Simulation summary

We ran DFT (r2SCAN) on an In atom (bonded to 6 O at 2.09 to 2.56 Å) in a-InGaZnO (In:Ga:Zn = 3:2:1) (defect-free, melt-quenched sample 5) (remark: such values missed their lab check, which had only other elements; a learned potential made the glass) and found that its ¹¹⁵In NQCC (C_Q) is -213 MHz and its quadrupolar asymmetry parameter η_Q is 0.72.
When an O atom (neighbours Zn at 1.94 Å (which has 4 O), In at 2.13 Å (5 O), In at 2.24 Å (5 O), In at 2.24 Å (6 O)) in indium zinc oxide (amorphous, 1 In per 1 Zn) (non-defective cell, melt-quench realization 6, spectrum broadened by 1 eV, photon energies calibrated using the experimental ZnO peak) is calculated with r²SCAN with half a core hole (remark: not checked against measurements; a learned potential made the glass), the O K-edge XAS peak cross-section (1st of 4 peaks) is 1.20 Mb, the O K-edge XAS intensity at the top of peak 2 of 4 (as a cross section) is 0.81 Mb, the absolute height of the 3rd of 4 oxygen K-edge absorption peaks is 0.78 Mb and the σ_peak (O K-edge, peak 4 of 4) is 0.43 Mb.
When an O atom (bonded to 3 Ga; 3.49 Å from the defect) at an O vacancy with one H 4.1 Å away (charge +1; as H on metal; the missing O was bonded to 3 Ga; the metals nearest to the vacant site are Ga at 2.2 Å, Ga at 2.6 Å, Ga at 2.9 Å, Ga at 3.1 Å and Ga at 3.1 Å) in amorphous In-Ga oxide (In:Ga = 1:5) is calculated with LAK on r²SCAN geometries (remark: such values missed their lab check; a learned potential made the glass), the ¹⁷O quadrupole coupling C_Q (eQV_zz/h) is 6.07 MHz.
We ran PBEsol on HSE06 geometries on Al on Zr's site next to W on Hf's site in HfZrO4 (Pc) (polar orthorhombic phase, Hf and Zr in alternate (001) planes, charge -3, spin 1, about C1 symmetry, nucleus: Zr with 7 O at 2.06 to 2.45 Å and 1 W at 2.77 Å, 2.77 Å from the atom with the most spin) and found that its spin density integrated over the atom's Voronoi cell is -0.022 electrons.
We ran LAK on r²SCAN geometries on MgZnO2 (Pmc21) with 6.25% of the Mg sites occupied by Mo (1.3×10²¹ cm⁻³) (ordered alloy, periodic array of neutral dopants, at the undoped r2SCAN lattice, site symmetry 1, no spin-orbit coupling) (remark: not checked against measurements; another form is close in energy, and other methods may prefer it) and found that its ΔE_V on doping (host-core aligned) is -0.063 eV, its spectral weight retained by the valence band edge is 90 %, its Mo character of the VBM is 0.5 %, its VBM spin splitting (minority − majority) is 0.022 eV, its doping-induced conduction band edge shift (aligned at the host cores) is 0.013 eV and its band-unfolding weight of the CBM state is 53 %.
When a bilayer of H-MoSeTe (Se-Mo-Te from the bottom) on H-MoSeTe (Te-Mo-Se from the bottom) in AbA CbC stacking (atomic planes listed from the bottom, A/B/C for anions and a/b/c for cations) is calculated with optB86b-vdW (remark: not checked against measurements; sensitive to the choice of valence shells), the E − E(AbA BaB) is 8.50 meV per unit cell and the vdW gap d_vdW (atomic plane to atomic plane) is 3.106 Å.
We ran HSE06 on r²SCAN geometries on cleavage through a sheet of interstitial H in the (01-12) plane of Al2O3 (R-3c) (corundum-type structure, 4.1 H per nm² or 1 per primitive cell of the plane, neutral cell, cut between atomic planes 1.35 Å apart, with O outermost on both sides) (remark: not checked against measurements; may depend on the slab's thickness) and found that its change in relaxed work of separation per H atom (bulk-to-surface segregation energy, negative if embrittling) is -2.17 eV, its change in relaxed work of separation ΔW_sep/W_sep,0 relative to the pure crystal is -39.3 % and its relaxed cleavage energy (sum over both faces) is 2.21 J/m².
When gaseous HfCl2(NH3) (name: amminedichlorohafnium) is calculated with B2GP-PLYP-D3(BJ)//ωB97X-D3(BJ) (remark: not checked against measurements), the AEA (anion consists of loosely bound fragments) is 0.70 eV and the vertical electron detachment energy of the weakly bound anionic fragment complex is 1.64 eV.
When an O atom (bonded to 1 In and 3 Zn; 2.74 Å from the defect) at an O vacancy with one H 2.3 Å away (charge -1; as H on metal; the missing O was bonded to 1 In and 4 Zn; the metals nearest to the vacant site are Zn at 1.5 Å, Zn at 1.7 Å, Zn at 2.0 Å, Zn at 2.4 Å and In at 2.4 Å) in amorphous In-Zn oxide (In:Zn = 1:5) is calculated with DFT (r2SCAN) (remark: such values missed their lab check; a learned potential made the glass; it may ionize in a larger cell; metals trap two of the electrons, and in HSE06 such forms are almost never as stable as charge +1), the ¹⁷O quadrupole coupling C_Q (eQV_zz/h) is 1.75 MHz and the quadrupolar asymmetry parameter η_Q is 0.45.
We ran transition-state theory with Eckart tunneling on ωB97M-V//ωB97X-D3(BJ) on the gas-phase abstraction Rh(Me-amd)(CO)2 + NH2 → Rh(CH3NC(CH3)NCH2)(CO)2 + NH3 (Me-amd: N,N'-dimethylacetamidinate) (remark: not checked against measurements; overstated, as the saddle lies below the reactants) and found that its log₁₀ of the second-order rate constant (cm³ molecule⁻¹ s⁻¹) in the infinite-pressure limit at 100 °C is -13.5, its log₁₀ of the second-order rate constant (cm³ molecule⁻¹ s⁻¹) in the infinite-pressure limit at 200 °C is -13.7, its log₁₀ of the second-order rate constant (cm³ molecule⁻¹ s⁻¹) in the infinite-pressure limit at 300 °C is -13.7 and its log₁₀ of the second-order rate constant (cm³ molecule⁻¹ s⁻¹) in the infinite-pressure limit at 400 °C is -13.8.
We ran DFT (LDA) on wurtzite ZnO with Sn on 2.08% of the cation sites and compensating vacancies on 2.08% of the cation sites (stress-free, one quasi-random Zn46SnO48 cell, single domain) (remark: the same calculation in r2SCAN+rVV10 missed its lab check; the gap is narrow, which makes responses unsure) and found that its piezoelectric coefficient d33 is 13.9 pm/V, its piezoelectric coefficient d31 is -6.3 pm/V, its piezoelectric coefficient d15 is -13.6 pm/V and its clamped-film piezoelectric coefficient d33,f along c is 7.07 pm/V.
When cleavage of Si3H8* into SiH3SiH2SiH2* + H* on a CoSi2(111) slab terminated by Si and pre-covered by 3.6 CO per nm² (slab area 1.12 × 10⁻¹⁴ cm² per cell) is calculated with rev-vdW-DF2 (remark: not checked against measurements), the reaction energy at infinite separation of the adsorbed species is -0.62 eV.
When an O atom (bonded to 1 In and 2 Ga; 3.77 Å from the defect) at interstitial H (charge -1; as H on metal; nearest metals In at 1.8 Å, In at 2.0 Å, Ga at 2.7 Å, In at 3.5 Å and In at 3.6 Å) in indium gallium oxide (amorphous, 2 In per 1 Ga) is calculated with DFT (r2SCAN) (remark: such values missed their lab check; a learned potential made the glass; usually not the lowest form at this charge; includes a lasting rearrangement of the glass), the ¹⁷O quadrupole coupling C_Q (eQV_zz/h) is 5.40 MHz and the quadrupolar asymmetry parameter η_Q is 0.43.
We ran r²SCAN on r²SCAN+rVV10 geometries on a surface Ti atom (bonded to 8 Si, and to S of the adsorbate; 0.1 Å below the adsorbate-free surface's top heavy atom) beside reacted SF4 (split into S (on Si and Ti), 3 × F (on Ti) and F (on Si and Ti)) on pristine C54 TiSi2(001) (adsorbed at a surface density of 0.64 × 10¹⁴ per cm²) (remark: the thin slab distorts; the surface is metastable, as it has a lower form; other products may be lower) and found that its ground-state QTAIM charge of Ti is 1.27 e and its Bader charge of Ti with the core hole (hole charge included) is 0.87 e.
We ran hybrid DFT (HSE06) on Au on Al's site in AlSb (F-43m) (remark: this charge state isn't settled) and found that its nearest-neighbor Au-Sb distance (charge state +1) is 2.65 Å and its off-centre displacement of the Au atom at charge +1 is 0.11 Å.
When the band of the Mo-Cl stretch of Cl bonded to Mo (mixed with the Hf-O stretch of O bonded to Hf and Mo; one mode per cell) at the reacting site before the step O-MoO2Cl* + H2O → O-MoO2(OH)* + HCl (earlier: MoO2Cl2 binds at O-H and loses Cl as HCl) on hydroxylated monoclinic HfO2(-111) with terminal and bridging OH densities of 2.3 and 2.3 nm⁻² respectively (computational cell 1.3 nm² in area) is calculated with DFT (PBEsol) (remark: not checked against measurements), the per-cell infrared absorption intensity for light polarized normal to the surface is 0.1 km/mol.
When Gd-substituted polar orthorhombic Hf0.5Zr0.5O2 with Gd on 12.5% of cation sites and 3.12% of the O sites vacant to compensate it (in-plane cell vectors of the polar phase's (111) plane scaled by -2% biaxial strain, own orientation of lowest energy, one special quasi-random Hf14Zr14Gd4O62 cell) is calculated with DFT (LDA) (remark: not checked against measurements), the smallest of the three pseudocubic lattice parameters is 5.030 Å, the intermediate pseudocubic lattice parameter is 5.064 Å and the long-axis lattice parameter of the pseudocubic cell is 5.163 Å.
When the aqueous oxidation of the Si-H bond of SiH(GeH3)(OH)-H (a cluster model of SiGe) by peracetic acid (3 further explicit waters, etchant at 1 mol/L, an alternative to the lowest path found, one-step oxidation) is calculated with ωB97M-V/C-PCM//B3LYP-D4 (remark: this method missed its lab check; probably too high, as this functional overestimates saddles with a long O-O bond), the activation free energy at 25 °C (largest rise from the reactants or any earlier minimum) is 135.9 kJ/mol.
When the reaction AlCl3* → AlCl2* + Cl* on Al-terminated γ-TiAl(110) precovered with 4.4 N(CH3)2 per nm² (slab area 1.37 × 10⁻¹⁴ cm² per cell) is calculated with RPBE//rev-vdW-DF2 (remark: the surface itself rearranges; the layer rearranges into a higher form than its reference, and a lower one may exist; the saddle has no imaginary mode on a rigid slab; the reactant is unbound in this method, so this means little), the activation energy (E_a) relative to the adsorbed reactant state is 0.60 eV.
We ran LAK ΔSCF on r²SCAN geometries on a Zn atom (neighbours O at 1.89, 2.04 and 2.06 Å; H at 1.66 Å; nearest metal Zn at 2.68 Å; 1.66 Å from the defect) at an O vacancy holding one H (charge +1; as H on metal; the missing O was bonded to 4 Zn; nearest metals Zn at 2.0 Å, Zn at 2.0 Å, Zn at 2.9 Å, Zn at 2.9 Å and Zn at 3.3 Å) in amorphous In-Ga-Zn oxide (In:Ga:Zn = 1:3:6) (remark: not checked against measurements; a learned potential made the glass; without the cell's charged background, about 0.2 eV higher per unit of positive charge) and found that its Zn 2p core-level shift (CLS) from the mean Zn binding energy in the pristine film is 0.68 eV.
We ran ωB97M-V//r²SCAN+rVV10 on the reaction O-ZnMe* + H → O-Zn* + CH4 (ligand's removal by a hydrogen atom; following O-H* + ZnMe2 → O-ZnMe* + CH4; the grafted Zn is bonded to one O of the surface) on α-cristobalite SiO2(101) surface with a single-silanol density of 4.9 nm⁻² (slab model with a 1.63 nm² lateral cell) (remark: not checked against measurements) and found that its activation barrier relative to the adsorbed state is 0.64 eV, its E_TS − E(separated reactants) is 0.68 eV, its reverse reaction barrier relative to the adsorbed product state is 2.28 eV and its E_a,overall incl. desorption (largest energy increase from any state to a later one) is 0.68 eV.
We ran DFT (r2SCAN) on Hf0.75Zr0.25O2 with the monoclinic P21/c structure, La acceptors on 12.5% of the cation sublattice, O-site vacancies (3.12%) providing charge compensation (relaxed lattice parameters and positions (zero stress), one Hf21Zr7La4O62 SQS, no configurational averaging) (remark: not checked against measurements) and found that its energy referenced to the polar Pca21 structure is -18.4 meV per formula unit.
When H2* → 2 H* on the (111) facet of Al3Sc, Al/Sc-terminated and precovered with 6.0 I per nm² (slab area 1.16 × 10⁻¹⁴ cm² per cell) is calculated with RPBE//rev-vdW-DF2, the activation energy (E_a) relative to the adsorbed reactant state is 0.70 eV, the reverse reaction barrier with respect to separately adsorbed products is 0.96 eV and the transition-state energy relative to the gas-phase reactant is 0.71 eV.
We ran HSE06 on r²SCAN geometries on an O atom (bonded to 2 Ga and 1 Zn at 1.83 to 1.99 Å) in amorphous Ga-Zn oxide (Ga:Zn = 5:1) (defect-free, quenched sample 4) (remark: such values missed their lab check; a learned potential made the glass) and found that its ¹⁷O quadrupole coupling C_Q (eQV_zz/h) is 5.73 MHz.